Simulation summary

According to DFT-r2SCAN, Rb2Mg2O3 (P21/c) has a m_e* of 0.37 m_e.
According to DFT-r2SCAN, monoclinic BiLaO2Se (P2_1/m) has a m_e* of 0.93 m_e.
According to r2SCAN+rVV10, monoclinic ScCuCaTe3 (P2_1/m) has a m_e* of 0.48 m_e.
According to DFT-r2SCAN, YCrSe3 (Pnma) has a m_e* of 1.10 m_e.
At the DFT-r2SCAN level, cubic PtYSb (F-43m) shows a m_e* of 0.08 m_e.
At the r2SCAN+rVV10 level, monoclinic Sn3Na2Br8 (C2/m) shows a m_e* of 0.54 m_e.
According to r2SCAN+rVV10, orthorhombic SnCsPS4 (Pnma) has a m_e* of 0.86 m_e.
According to r2SCAN+U, orthorhombic FeOF (Pmn2_1) has a m_e* of 15.00 m_e.
According to r2SCAN+rVV10, Cs3Sr2CaBr9 (P-3m1) has a m_e* of 0.37 m_e.
At the r2SCAN+rVV10 level, triclinic ThNiCsSe3 (P-1) shows a m_e* of 8.10 m_e.
At the r2SCAN+rVV10 level, rhombohedral ZnYPS (R-3m) shows a m_e* of 0.38 m_e.
According to r2SCAN+rVV10, monoclinic Ba2PH (P2_1/c) has a m_e* of 0.76 m_e.
At the r2SCAN+rVV10 level, C12H8F3N3O (P-1) shows a m_e* of 16.00 m_e.
According to r2SCAN+U+rVV10, monoclinic Ni2SrTe3O8Cl2 (P2_1/c) has a m_e* of 5.20 m_e.
According to r2SCAN+U, tetragonal CrGaAsO6 (P4_2nm) has a m_e* of 5.20 m_e.
At the DFT-r2SCAN level, rhombohedral AcLaH6 (R-3m) shows a m_e* of 0.74 m_e.
At the r2SCAN+rVV10 level, orthorhombic CuGdBaTe2Se (Cmcm) shows a m_e* of 0.49 m_e.
At the r2SCAN+rVV10 level, orthorhombic CH5N5O (Fdd2) shows a m_e* of 7.10 m_e.
At the r2SCAN+rVV10 level, Cs2Y2USe6 (C2/m) shows a m_e* of 7.80 m_e.
According to r2SCAN+rVV10, triclinic SnPaLi2Cl8 (P-1) has a m_e* of 41.00 m_e.
At the DFT-r2SCAN level, Li2ThSnS4 (P2/m) shows a m_e* of 0.99 m_e.
According to r2SCAN+U, orthorhombic NiGeO3 (Pmma) has a m_e* of 0.34 m_e.
At the r2SCAN+rVV10 level, rhombohedral InLi2RbCl6 (R-3) shows a m_e* of 0.98 m_e.
At the DFT-r2SCAN level, CsTl2Cu2F7 (Immm) shows a m_e* of 8.00 m_e.
Experimentally, In2O3 (Ia-3) has an electron mass of 0.3 m_e (crystalline). At the DFT-r2SCAN level, Rh2O3(II)-type In2O3 shows a m_e* of 0.18 m_e.
According to r2SCAN+rVV10, C12H12Cl2N2Pt (C2/c) has a m_e* of 4.20 m_e.
At the DFT-r2SCAN level, monoclinic SmB3O6 (C2/c) shows a m_e* of 2.40 m_e.
At the r2SCAN+rVV10 level, PtS2 (P21/c) shows a m_e* of 0.68 m_e.
According to r2SCAN+U, Sr2V3O9 (Cc) has a m_e* of 3.50 m_e.
At the r2SCAN+rVV10 level, monoclinic SnBiAgS3 (P2_1/m) shows a m_e* of 0.39 m_e.
At the r2SCAN+rVV10 level, orthorhombic ordered Hg0.25Cd0.75S (Pmn2_1) shows a m_e* of 0.14 m_e.
At the DFT-r2SCAN level, LiCdInF6 (P42nm) shows a m_e* of 0.55 m_e.